compound	space group	system	functional	bulk modulus K [GPa]
NbRh3	P63/mmc	-	GGA-PBEsol	282
VAu3	Pm-3m	in the VPt3 lattice	DFT-LDA	339
Sr2AsBr	R-3m	on the lattice of Sr2AsCl	SevenNet-l3i5 (machine-learned potential)	38
L12 LaPd3	-	-	PET-OMAD-S (machine-learned potential)	235